Q: What does r²SCAN give for a Rh_Sb⁰ center in LaRhNiSnSb (P4/nmm) (supercell of 30 atoms)?
A: The mean outward displacement of first-shell atoms from the defect site is -0.077 Å and the largest host-atom relaxation distance is 0.190 Å.

Task: estimate the r²SCAN result for an In_Zn⁰ center (5-fold site) in Ba₂AgZn₃In₄ (P4̄m2) (supercell of 30 atoms).
Answer: mean outward displacement of first-shell atoms from the defect site 0.143 Å and largest host-atom relaxation distance 0.327 Å

Q: What does r²SCAN give for a V_Ir⁰ center in Ir₂Rh₉Co (P4/mmm) (supercell of 48 atoms) (remark: not the ground state)?
A: The mean outward displacement of first-shell atoms from the defect site is -0.019 Å and the largest host-atom relaxation distance is 0.040 Å.

Task: estimate the GGA-PBEsol result for a neutral Pu vacancy in PuPt2 (Fd-3m) (24-atom cell).
Answer: mean outward displacement of first-shell atoms from the defect site -0.030 Å and largest host-atom relaxation distance 0.214 Å

Task: estimate the r²SCAN result for a V_Cu⁰ center (site 2 of 3) in Sr₂Cu₄AlGe₃ (P4̄m2) (supercell of 30 atoms).
Answer: mean outward displacement of first-shell atoms from the defect site 0.003 Å and largest host-atom relaxation distance 0.120 Å

Q: What does r²SCAN give for a neutral La vacancy (next to 3 Pt) in La8IrPt5 (I-4) (28-atom cell)?
A: The mean outward displacement of first-shell atoms from the defect site is 0.281 Å and the largest host-atom relaxation distance is 0.568 Å.

Task: estimate the r²SCAN result for a V_Al⁰ center (9-fold site) in BaPtAl₆ (P4/mmm) (supercell of 32 atoms).
Answer: mean outward displacement of first-shell atoms from the defect site -0.024 Å and largest host-atom relaxation distance 0.230 Å

Q: What does r²SCAN give for a neutral Hf-on-Zr antisite in Hf2ZrAl (P4/mmm) (32-atom cell)?
A: The mean outward displacement of first-shell atoms from the defect site is -0.009 Å and the largest host-atom relaxation distance is 0.009 Å.

Q: What does r²SCAN give for a Ru_Zn⁰ center in RuZnSn₄ (I4/mcm) (supercell of 24 atoms)?
A: The mean outward displacement of first-shell atoms from the defect site is -0.051 Å and the largest host-atom relaxation distance is 0.220 Å.

Q: What does r²SCAN give for a V_Sr⁰ center (site 1 of 2) in Sr₄RuGaO₈ (Cmmm) (supercell of 28 atoms) (remark: not the ground state)?
A: The mean outward displacement of first-shell atoms from the defect site is 0.109 Å and the largest host-atom relaxation distance is 0.211 Å.

Task: estimate the r²SCAN result for a V_Ga⁰ center (site 1 of 2) in NaAgGa₂S₄ (I4̄) (supercell of 32 atoms).
Answer: mean outward displacement of first-shell atoms from the defect site -0.090 Å and largest host-atom relaxation distance 0.145 Å

Task: estimate the r²SCAN result for a V_Fe⁰ center (site 2 of 4) in Fe₁₃Ir₃ (P4/mmm) (supercell of 32 atoms).
Answer: mean outward displacement of first-shell atoms from the defect site -0.083 Å and largest host-atom relaxation distance 0.083 Å

Q: What does r²SCAN give for a Pt_Y⁰ center in Y₂Pt₂Bi (P4/mbm) (supercell of 30 atoms)?
A: The mean outward displacement of first-shell atoms from the defect site is -0.103 Å and the largest host-atom relaxation distance is 0.355 Å.

Q: What does r²SCAN give for a V_Sc⁰ center in Sc₂SeS (P6₃/mmc) (supercell of 32 atoms)?
A: The mean outward displacement of first-shell atoms from the defect site is 0.001 Å and the largest host-atom relaxation distance is 0.099 Å.

Q: What does r²SCAN give for a neutral Ag vacancy (site 3 of 3) in Ca2Ag4ZnGa3 (P-4m2) (30-atom cell)?
A: The mean outward displacement of first-shell atoms from the defect site is -0.288 Å and the largest host-atom relaxation distance is 0.363 Å.

Q: What does r²SCAN give for an In_Al⁰ center (site 2 of 2) in ScInAl₂N₄ (Pmm2) (supercell of 32 atoms)?
A: The mean outward displacement of first-shell atoms from the defect site is 0.122 Å and the largest host-atom relaxation distance is 0.135 Å.

Q: What does r²SCAN give for a V_As⁰ center (8-fold site) in NaBe₄As₃ (R3̄m) (supercell of 32 atoms)?
A: The mean outward displacement of first-shell atoms from the defect site is -0.447 Å and the largest host-atom relaxation distance is 1.819 Å.

Task: estimate the r²SCAN result for a V_Ge⁰ center (site 1 of 5) in Ge₅Si (P2/m) (supercell of 72 atoms).
Answer: mean outward displacement of first-shell atoms from the defect site -0.258 Å and largest host-atom relaxation distance 0.314 Å

Q: What does r²SCAN give for a V_Se⁰ center (site 4 of 7) in CdZn₆Se₇ (R3m) (supercell of 42 atoms)?
A: The mean outward displacement of first-shell atoms from the defect site is -0.051 Å and the largest host-atom relaxation distance is 0.963 Å.

Q: What does r²SCAN give for a V_O⁰ center in KLuO₂ (R3̄m) (supercell of 28 atoms)?
A: The mean outward displacement of first-shell atoms from the defect site is 0.047 Å and the largest host-atom relaxation distance is 0.075 Å.

Q: What does r²SCAN give for a V_Cr⁰ center (site 1 of 2) in Cr₂TiW₂N₅ (P3m1) (supercell of 40 atoms) (remark: doubtful)?
A: The mean outward displacement of first-shell atoms from the defect site is 0.083 Å and the largest host-atom relaxation distance is 0.175 Å.

Task: estimate the r²SCAN result for a V_Ca⁰ center (site 2 of 2) in Ca₂IrSi (R3m) (supercell of 28 atoms).
Answer: mean outward displacement of first-shell atoms from the defect site -0.019 Å and largest host-atom relaxation distance 0.099 Å

Q: What does GGA-PBEsol give for a neutral Hf vacancy in Hf2MnCo3 (R-3m) (24-atom cell)?
A: The mean outward displacement of first-shell atoms from the defect site is -0.038 Å and the largest host-atom relaxation distance is 0.494 Å.

Task: estimate the r²SCAN result for a V_Au⁰ center in BaAuSn (Imm2) (supercell of 24 atoms).
Answer: mean outward displacement of first-shell atoms from the defect site 0.072 Å and largest host-atom relaxation distance 0.137 Å

Task: estimate the r²SCAN result for a Pt_Sn⁰ center in Pt₅AlSn (P4/mmm) (supercell of 28 atoms).
Answer: mean outward displacement of first-shell atoms from the defect site -0.027 Å and largest host-atom relaxation distance 0.052 Å

Q: What does r²SCAN give for a V_Ti⁰ center (site 4 of 5) in Ti₅NbC₂N₄ (P3m1) (supercell of 48 atoms)?
A: The mean outward displacement of first-shell atoms from the defect site is 0.084 Å.

Task: estimate the r²SCAN result for a V_Nb⁰ center (site 2 of 4) in Nb₂CN (P3m1) (supercell of 32 atoms).
Answer: mean outward displacement of first-shell atoms from the defect site 0.047 Å and largest host-atom relaxation distance 0.175 Å

Task: estimate the r²SCAN result for a neutral Ge-on-Fe antisite (site 2 of 2) in MnFe6Ge (P-6m2) (24-atom cell).
Answer: mean outward displacement of first-shell atoms from the defect site 0.021 Å and largest host-atom relaxation distance 0.155 Å

Q: What does r²SCAN give for a V_Cd⁰ center (site 3 of 3) in MgCd₃Hg₄Te₈ (Pm) (supercell of 32 atoms)?
A: The mean outward displacement of first-shell atoms from the defect site is -0.208 Å and the largest host-atom relaxation distance is 0.251 Å.

Q: What does r²SCAN give for a V_Ir⁰ center in RuIr₃O₈ (R3̄) (supercell of 24 atoms)?
A: The mean outward displacement of first-shell atoms from the defect site is 0.194 Å and the largest host-atom relaxation distance is 0.219 Å.

Task: estimate the rVV10 result for a V_S⁰ center (site 4 of 4) in MnS₂ (Pm) (supercell of 24 atoms).
Answer: mean outward displacement of first-shell atoms from the defect site 0.381 Å and largest host-atom relaxation distance 0.476 Å

Q: What does r²SCAN give for a Cu_As⁰ center in SrCuAs (I4₁md) (supercell of 54 atoms)?
A: The mean outward displacement of first-shell atoms from the defect site is 0.029 Å and the largest host-atom relaxation distance is 0.067 Å.